Calculated properties

We ran r2SCAN meta-GGA on MoSi6TaZr in P2, #3 and found that its Mo-site bond length averaged over the 10 nearest neighbours is 2.700 Å. We ran DFT (PBEsol) on MoSi8TiZr2 in P2, #3 and found that its Mo-site bond length averaged over the 10 nearest neighbours is 2.712 Å.